Calculations on a neutral interstitial Li atom (Li(i)) in K3NaP2O6F2 (space group P-3m1) (pure-element reservoirs, 28-atom supercell) with vdW-DF-cx (remark: doubtful: it includes the strain energy of another functional's geometry) yield a defect formation enthalpy ΔHf of 2.2 eV. With r2SCAN+rVV10, we obtain for Bi2Sb2STe5 (space group P2/m) (remark: doubtful: the gap is so narrow that the bands may be inverted) an effective mass of electrons of 0.11 m_0. Calculations on Li2BaSiSTeSe2 (space group Cm) with r²SCAN yield a harmonic mean of the directional hole effective masses of 0.742 m_0, a shear modulus (VRH average) of 17.58 GPa, a Young's modulus (Voigt–Reuss–Hill average) of 45.04 GPa, an ω_max(Γ) of the simulation cell of 495.0 cm-1, a mixing energy relative to Li2BaSiSSe3 and Li2BaSiSTe3 in the Cm structure of 6.693 meV per atom and a Voigt-Reuss-Hill Poisson ratio ν_VRH of 0.281. Calculations on a neutral O vacancy (VO) in calcium squarate (CaC4O4) (space group I41/amd) (pure-element reservoirs, 36-atom supercell) with vdW-DF (remark: doubtful: it includes the strain energy of another functional's geometry) yield a defect formation enthalpy ΔHf of 4.0 eV. Calculations on the (11-20) SrMnTeO6 surface (space group P312) (10.2 Å thick layer) with HSE06 yield an electron affinity χ of 4.4 eV. With HSE12, we obtain for the (100) surface plane of strontium peroxide (SrO2) (space group Cmcm) (7.7 Å thick layer) an electron affinity χ of 1.1 eV. With r²SCAN, we obtain for neutral Au on the Ag site (AuAg) (next to 3 Ag, 6 Au and 3 In) in Au5Ag4In3 (space group Cm) (36-atom supercell) (remark: doubtful) an electronic density of states near the Fermi level (within about 0.4 eV) of 0.253 states/eV per atom. With r²SCAN, we obtain for Nb2RuCo3 (space group P63/mmc) a net spin moment of 0.8 μB per atom.